Calculated properties

- hydroxylated monoclinic HfO₂(-111) surface (2.3 terminal OH/nm², 2.3 bridging OH/nm²), intact adsorbed benzaldehyde, θ = 0.76 nm⁻²: r2SCAN on r2SCAN+rVV10 geometries vacuum-level shift upon adsorption (vs. the adsorbate-free surface) -0.90 eV
- substitutional Mg at a site 2.1 Å below the Cu(111) surface: r2SCAN+rVV10 on rescaled rev-vdW-DF2 geometries (remark: the same calculation in rev-vdW-DF2 missed its lab check on pure metals) Mg_Cu defect formation energy with chemical potentials from solid Mg and solid Cu 0.05 eV, impurity segregation energy, E(this site) − E(same site type 4.1 Å deep) -0.04 eV
- amorphous Ta2O5 with 4.7 OH per nm², reaction O-H* + Mo(cht)(CO)3 → O-Mo(CO)3(cht·H)* (Mo(cht)(CO)3 = tricarbonyl(cycloheptatriene)molybdenum), 1.27 nm² cell: rev-vdW-DF2//r2SCAN+rVV10 (remark: not checked against measurements; one patch of a glass that a learned potential made; the slab has a lower form) reaction energy with the products still adsorbed, referenced to the separated reactants -0.77 eV
- Ru(0001) (clean surface), reaction HfCp2Me2 → Hf(C5H5)Me2* + C5H5* (HfCp2Me2 = bis(cyclopentadienyl)dimethylhafnium), 1.01 nm² supercell: RPBE//r2SCAN+rVV10 (remark: not checked against measurements) reaction energy with the products still adsorbed, referenced to the separated reactants -0.38 eV
- F-containing amorphous Al₂O₃ (restructured, HF uptake of 5.4 molecules nm⁻²), 1.11 nm² surface cell: r2SCAN+rVV10 (remark: a rebuilt layer, which a real surface needn't reach; one patch of a glass that a learned potential made) no. of broken back bonds (whole cell) 7
- non-crystalline In–Ga–Zn oxide with [In]:[Ga]:[Zn] = 2:1:1, O atom (bonded to 2 In, 1 Ga and 1 Zn; 3.50 Å from the defect) at interstitial H (charge -1; as a hydroxyl; nearest metals Ga at 2.5 Å, Ga at 2.6 Å, In at 2.7 Å, In at 2.7 Å and In at 2.8 Å): r2SCAN (remark: not checked against measurements; a learned potential made the glass; metals trap two of the electrons, and in HSE06 such forms are almost never as stable as charge +1; includes a lasting rearrangement of the glass; without the cell's charged background, about 0.2 eV higher per unit of positive charge; with the core hole its sign may differ) O 1s BE shift (initial state only) vs. mean O BE of the defect-free film 0.23 eV, O 1s BE shift (initial state only, same atom, defective minus pristine) -0.01 eV
- formation of GeH₃SiH₃ from GeH₄ and SiH₂ via gas-phase insertion: ωB97M-V//ωB97X-D3(BJ) Δ_rH(298 K) -233.9 kJ/mol, ΔG_rxn (100 °C, 1 bar) -183.9 kJ/mol, ΔG_rxn (200 °C, 1 bar) -170.5 kJ/mol, ΔG_rxn (300 °C, 1 bar) -157.3 kJ/mol, ΔG_rxn (400 °C, 1 bar) -144.3 kJ/mol
- CoSi2 (space group Fm-3m), dissolved Ru, rich limits set by the pure elements or spontaneous vacancies, ignoring other compounds: optB86b-vdW on r2SCAN geometries (remark: not checked against measurements) equilibrium activation energy for diffusion by the interstitial mechanism, relative to its most stable site (Co-rich limit) 2.56 eV, equilibrium activation energy for diffusion by the interstitial mechanism, relative to its most stable site (Si-rich limit) 2.65 eV
- (010) surface of fluorinated β-Ga₂O₃, 11.6 F atoms/nm², reaction Ga* + F* + SiBr4(g) → GaBr* + SiFBr3(g) at a top Ga atom (originally bonded to 3 F and 2 O), 1.37 nm² surface cell: HSE06-D3(BJ)//r2SCAN+rVV10 (remark: not checked against measurements; the surface is metastable, as it has a lower form) reaction energy of ligand uptake -1.19 eV
- decomposition of adsorbed CCC to adsorbed C2 and adsorbed atomic carbon on Al/Ni-terminated NiAl(110): r2SCAN+rVV10//rev-vdW-DF2 (remark: the same calculation in rev-vdW-DF2 missed its lab check) reaction barrier measured from the adsorbed reactant 1.11 eV
- amorphous In-Ga-Zn oxide (In:Ga:Zn = 2:1:2), O atom (bonded to 1 In and 2 Zn; 3.00 Å from the defect) at interstitial H (charge -1; as a hydroxyl; nearest metals Zn at 2.4 Å, Zn at 2.4 Å, Zn at 2.6 Å, In at 2.9 Å and In at 3.0 Å): HSE06 on r2SCAN geometries (remark: such values missed their lab check; a learned potential made the glass; it may ionize in a larger cell; metals trap two of the electrons, and in HSE06 such forms are almost never as stable as charge +1; includes a lasting rearrangement of the glass) ¹⁷O C_Q 5.14 MHz
- GaMe3 adsorbed on fluorinated rutile SnO2(110), with 4.7 terminal F and 4.7 bridging F per nm², non-dissociative adsorption, θ = 0.78 nm⁻²: r2SCAN+rVV10 (remark: partly dissociated, with a bond stretched by over 18%; the gap nearly closes, so it's sensitive to the cell and method; at best metastable, as a reacted form is lower in r2SCAN+rVV10) ΔE_c,nl on adsorption (nonlocal dispersion term) -0.32 eV
- gaseous HfMe2, name: dimethylhafnium: ωB97X-D3(BJ) Hirshfeld partial charge on hafnium 0.44 e, charge per CH3 ligand (Hirshfeld) -0.22 e
- surface reaction SiH₃CH₂CHCH₂* → SiH₂CH₂CHCH₂* + H* on the Si-terminated PtSi(011) surface (axes b < a < c): r2SCAN+rVV10//rev-vdW-DF2 (remark: not checked against measurements) reaction energy with each species adsorbed separately -1.13 eV
- amorphous In-Zn-O with In:Zn = 1:3, O atom (of a hydroxyl; neighbours Zn at 1.94 Å (which has 4 O), Zn at 1.97 Å (4 O), Zn at 2.09 Å (4 O); H at 1.015 Å; 1.02 Å from the defect) at interstitial H (charge +1; as a hydroxyl; nearest metals Zn at 2.4 Å, Zn at 2.5 Å, Zn at 2.5 Å, Zn at 2.5 Å and In at 2.6 Å), broadening of 1 eV, energy axis shifted so the ZnO peak matches experiment: LAK with a full core hole on r2SCAN geometries (remark: not checked against measurements; a learned potential made the glass) peak absorption cross section at the oxygen K edge (1st peak out of 4) 1.28 Mb, σ_abs at O K-edge peak 2 of 4 1.09 Mb, oxygen K-edge X-ray absorption cross section at peak 3 of 4 0.87 Mb, O K-edge XAS peak cross-section (peak 4 of 4) 0.50 Mb
- fluorinated (-111) facet of m-ZrO₂ carrying 18.0 F per square nanometre, ligand transfer F* + Ga(NMe2)3 → NMe2* + GaF(NMe2)2, which hands NMe2 to a top Zr atom (originally bonded to 5 F and 3 O), 1.33 nm² surface cell: transition-state theory on r2SCAN+rVV10 (remark: this method missed its lab check on barriers; a higher saddle may lie on the way; a lower path may exist; the products lie above the transition state; the starting site has a lower form; the surface is metastable, as it has a lower form) log10(k/s⁻¹) from the adsorbed state at 150 °C 5.9, log10(k/s⁻¹) from the adsorbed state at 250 °C 7.3, log10(k/s⁻¹) from the adsorbed state at 350 °C 8.3
- clean rhodium (111) surface, reaction C5H5* + H* → CpH (ligand's removal by adsorbed hydrogen; following CpH → C5H5* + H*), 0.99 nm² surface cell: r2SCAN+rVV10 (remark: not checked against measurements; r2SCAN+rVV10's magnetism here may be an artefact) activation energy E_a 0.95 eV, E_b,rev referenced to the adsorbed products 0.24 eV, overall barrier height, largest energy difference between any state and a later, higher one, counting desorption 3.32 eV
- O-vacancy defect near the SiO₂–4H-SiC(11-20) interface, a-SiO₂ side, 3.9 Å from interface 1, site with 2 Si nearest neighbors: HSE06 (remark: one site in one model; one charge is only metastable; this method missed its lab check) ε(+1/0) − E_VBM, 4H-SiC -1.45 eV, thermodynamic charge-transition level ε(+1/0) below the conduction-band minimum of 4H-SiC 4.59 eV, defect level (+1/0) above E_V of a-SiO₂ 0.87 eV, E_c − E(+1/0), amorphous SiO₂ 6.61 eV
- Ar + Lu system (two neutral atoms in free space), lowest-energy state found, with respect to the isolated atoms: scalar-relativistic PBE0 (remark: not checked against measurements) interaction energy at a separation of 0.7 Å 553.4 eV, interaction energy at a separation of 0.8 Å 340.9 eV, interaction energy at a separation of 0.9 Å 214.4 eV, interaction energy at a separation of 1 Å 138.8 eV, interaction energy at a separation of 1.1 Å 92.71 eV, interaction energy at a separation of 1.2 Å 63.07 eV
- rhombohedral germanium monotelluride, Ga dopant on a Ge site: DD-RSH-CAM (remark: this method missed its lab check) highest thermodynamically stable charge state 0.00 e, lowest value of q among the stable charge states -1 e
- amorphous In2O3, O atom (bonded to 4 In; 2.68 Å from the defect) at an O vacancy holding one H (charge +1; as H on metal; the missing O was bonded to 4 In; nearest metals In at 1.9 Å, In at 2.2 Å, In at 2.3 Å, In at 2.5 Å and In at 3.7 Å): LAK on r2SCAN geometries (remark: such values missed their lab check; a learned potential made the glass) ¹⁷O C_Q 2.84 MHz
- the reaction Si3H8* → SiH3SiHSiH3* + H* on Si-terminated tetragonal MoSi2(112) precovered with 12.1 O per nm², 1.24 nm² cell: r2SCAN+rVV10//rev-vdW-DF2 (remark: the same calculation in rev-vdW-DF2 missed its lab check on clean surfaces' barriers; the layer has a lower arrangement that the search missed; the surface itself rearranges; may include a further rebuilding of the surface) apparent activation energy relative to the gas-phase reactant 0.41 eV
- free-standing Hf₀.₅Zr₀.₅O₂ slab (parent phase: monoclinic P21/c, orientation: (001), cation layers: 6), Hf and Zr on alternating planes, each surface covered with 2 HF per 27 Å² cell: one-shot HSE06 on r2SCAN+rVV10 orbitals and geometries (remark: not checked against measurements; sensitive to the arrangement of H) ionisation energy change ΔIE from the bare film (bulk band-edge reference, two-face average) -0.31 eV
- beta-trisilicon tetranitride (space group #176), P dopant on a Si site, spin magnetic moments of 0 and 1 μB in charge states +1 and 0, respectively: r2SCAN (remark: one charge is never the lowest (negative U); such energies were too low in their lab check) vertical excitation energy from the defect level to the CBM, initial charge state 0 2.93 eV, vertical emission energy for radiative hole capture at charge state 0 2.06 eV